Computed values

According to LDA, AlBiSb₂S₆ (space group R3m) has a volume of 22 Å³/atom.

At the PBEsol level, Si₅C (space group I4̄m2) (+0.75% isotropic strain within the (001) plane) shows a volume of 16 Å³/atom.